Calculated properties

| crystal | symmetry | theory | result |
|---|---|---|---|
| Ba2MgNpS5 | Cmc21 | r²SCAN+rVV10 | hole mass (along a) 2.9 m_e; hole mass (along b) 12 m_e; hole mass (along c) 37 m_e |
| hexagonal Ba12Cl5F19 | #189 | DFT-r2SCAN | hole mass (along c) 5.1 m_e |
| triclinic C20H30N8O8 | #2 | r²SCAN+rVV10 | hole mass (along [1−10]) 1.2 m_e; hole mass (at 15° from [110]) 3.9 m_e |
| tetragonal CsTl2Br2Cl | #139 | r²SCAN+rVV10 | hole mass (in the ab plane) 0.48 m_e; hole mass (along c) 6.9 m_e |
| rhombohedral Ba2RhTeO6 | #166 | DFT-r2SCAN | hole mass (in the ab plane) 0.29 m_e; hole mass (along c) 2.1 m_e |
| monoclinic CsTlNiBr4 | #11 | r²SCAN+U+rVV10 | hole mass (at 18° from a) 0.77 m_e; hole mass (at 18° from the normal to the ab plane) 1.8 m_e; hole mass (along b) 3.8 m_e |
| orthorhombic Rb2K2P3 | #63 | r²SCAN+rVV10 | hole mass (along c) 1.1 m_e; hole mass (along a) 3.5 m_e; hole mass (along b) 6.8 m_e |
| monoclinic Ho(CH3ON)2(HCO2)3 | #5 | DFT-r2SCAN | hole mass (at 13° from the normal to the ab plane) 2.5 m_e; hole mass (along b) 8.6 m_e; hole mass (at 13° from a) 12 m_e |
| C6H4N10S2Zn | C2/c | r²SCAN+rVV10 | hole mass (along b) 2.8 m_e; hole mass (at 7° from c) 19 m_e; hole mass (at 7° from the normal to the bc plane) 39 m_e |
| tetragonal Rb3GeF7 | #127 | DFT-r2SCAN | hole mass (in the ab plane) 4.0 m_e; hole mass (along c) 14 m_e |
| triclinic C17H38N4O3 | #1 | r²SCAN+rVV10 | hole mass (at 12° from [011]) 6.8 m_e; hole mass (at 12° from the normal to the bc plane) 17 m_e |
| orthorhombic MnIn2Br4 | #70 | r²SCAN+U+rVV10 | hole mass (along c) 2.5 m_e; hole mass (along b) 3.4 m_e; hole mass (along a) 4.9 m_e |